DFT results

With r2SCAN+rVV10, we obtain for Sc-doped wurtzite AlN with Sc on 41.7% of cation sites ((0001) film at +1% biaxial strain, one quasi-random Al28Sc20N48 cell, lowest unconstrained path found for polarization reversal in 48 formula units) a V_TS per cation of 23.36 Å^3, an axial ratio c/a at the transition state of 1.447 and a computed E_gap (at the transition state) of 2.6 eV.

Calculations on solid Cu(C5H7O2)2 (molecular crystal, space group P21/c, 2 formula units per primitive cell) with rev-vdW-DF2 (remark: this method missed its lab check on differences between like compounds; probably too high, as the crystal has no thermal expansion or disorder; a very soft mode may overstate the entropy and pressure) yield a ΔS_sub(298 K, 1 bar) of 239 J/(mol K).

With transition-state theory on ωB97M-V//r2SCAN+rVV10, we obtain for tricarbonyl(trimethylenemethane)ruthenium adsorbed on a full inhibitor layer of benzotriazole (bound by benzotriazole + NH2* → C6H4N3* + NH3; 3.4 per nm²), less one molecule per cell, on amorphous Si3N4 with 4.3 NH2 and 4.3 NH per nm² (1.16 nm² cell, gas at 10 Pa) (remark: not checked against measurements; one patch of a glass that a learned potential made; the slab has a lower form; with estimated vibrations) a lg θ_eq for molecular adsorption at 250 °C, with no reactions considered of -6.6.

Calculations on the (111) ISF in silicon carbide (SiC) (F4̄3m, No. 216) (with 2×10²⁰ free holes per cm³) with r²SCAN (remark: not checked against measurements) yield a planar fault energy of 13.9 mJ/m².